[EAM (force field)] Au2AgPd (11-20) surface in P-6m2, #187, t_film = 4.3 Å: surface energy γ = 1.30 J/m^2
[PET-MAD-S 1.6 (machine-learned potential)] Ir2Cu (101) surface in I4/mcm, #140, t_film = 8.8 Å: surface energy γ = 1.55 J/m^2
[r2SCAN] HfZrCN (11-20) surface in R3m, #160, t_film = 9.7 Å (remark: doubtful: it includes the strain energy of another functional's geometry): surface energy γ = 3.35 J/m^2
[PET-OMat-S (machine-learned potential)] ordered Hf0.5Zr0.5N (001) surface in Pmmn, #59, t_film = 5.5 Å: surface energy γ = 1.41 J/m^2
[PBE] PbCdSeTe in R3m, (11-20) surface, 8.5 Å film (remark: doubtful: it includes the strain energy of another functional's geometry): surface energy γ = 0.14 J/m^2
[PET-MAD-S 1.6 (machine-learned potential)] ordered Ga0.6Al0.4Sb (11-20) surface in R3m, #160, t_film = 8.8 Å: surface energy γ = 0.61 J/m^2
[PET-MAD-S 1.6 (machine-learned potential)] RuCuAl4 (100) surface in I422, #97, t_film = 8.9 Å: surface energy γ = 2.00 J/m^2
[PBEsol] Al2S3 (10-11) surface in R-3c, #167, t_film = 5.0 Å: surface energy γ = 0.61 J/m^2
[PBEsol+D3(BJ)] β-CsCl (110) surface, t_film = 7.3 Å (remark: doubtful: it includes the strain energy of another functional's geometry): surface energy γ = 0.36 J/m^2
[MACE-MPA-0 (machine-learned potential)] CeS in Fm-3m, (110) surface, 5.9 Å film: surface energy γ = 1.07 J/m^2
[r2SCAN] PdNiSi2 (010) surface in Pmn21, #31, t_film = 5.4 Å (remark: doubtful: it includes the strain energy of another functional's geometry): surface energy γ = 1.81 J/m^2
[r2SCAN] TiGeSi (001) surface in C2/c, #15, t_film = 4.3 Å: surface energy γ = 1.61 J/m^2